Calculated properties

FeTiTe (F-43m) | r²SCAN+rVV10 | volume: 16.5 Å^3/atom
LaNi4Cd (Cmmm) | DFT-r2SCAN | volumetric mass density: 8.58 g/cm^3 | energy relative to competing phases: 52 meV per atom | E_coh: 4.13 eV per atom | total density of states (TDOS) at E_F: 0.76 per eV per atom
(100)-oriented orthorhombic MgIrGa surface (No. 62) | PET-MAD | adsorption energy of intact CH4 from a machine-learned potential, with geometries optimized by the same potential: -0.23 eV | MLIP energy of adjacent coadsorbed CH4 fragments (MLIP-relaxed structures): 0.30 eV
NbC/(AlN)_10/GaN heterostructure (ε = −2%, In position: channel plane 3) | DFT-PBEsol (remark: planes in order from the GaN) | areal carrier density: 14.9 10¹²/cm² | mean barrier height ⟨Φ_B⟩: 2.11 eV | minimum rumpling of a nitride plane: 0.60 angstrom | depth of the 2DEG: 5.76 angstrom | subband splitting energy: 1.13 eV
tetragonal PdF4 (No. 109) | DFT-r2SCAN | total magnetic moment per atom: 0.00 μB per atom
Sc3Si5 contact to 3 × 10²⁰ cm⁻³ doped Si | DFT-PBEsol | work of separation: 2.73 J m-2 | depth of the Fermi energy within the bands of the slab itself: 0.020 eV
monoclinic AgGaP2S6 (No. 5) | optB86b-vdW | formation enthalpy: -0.33 eV per atom
cubic YbPd2Pb (No. 225) | r²SCAN+rVV10 | volume: 19.4 Å^3/atom
(001)-oriented tetragonal Cs2LiPt3Ga4 surface (No. 139) | DFT-PBE | vacuum work function: 1.50 eV
tetragonal ZrTi4Te4 (No. 87) | DFT-r2SCAN | formation enthalpy: -0.78 eV per atom
hexagonal BaYAu2Ge2 (No. 187) | DFT-PBE | total magnetic moment per atom: 0.00 μB per atom
tetragonal LaZrGe (No. 139) | r²SCAN+rVV10 | formation enthalpy: -0.76 eV per atom
GaSb containing 10^18.4 Be atoms/cm³, grown at 450 °C and anion richness 0.55 (0 = anion-poor, 1 = anion-rich) | HSE (33% exact exchange) with PBEsol spin-orbit shift | acceptor ionization energy: 0.0107 eV
(010)-oriented orthorhombic Sr3Al2Sn2 surface (No. 71) | DFT-PBE | vacuum work function: 2.15 eV
orthorhombic ordered Ga0.6Al0.4P (No. 36) | DFT-HSE06 | computed smallest valence-to-conduction band separation at the same k-point: 2.57 eV
monoclinic ScRh3V4O16 (No. 12) | DFT (LDA) | formation enthalpy: -2.25 eV per atom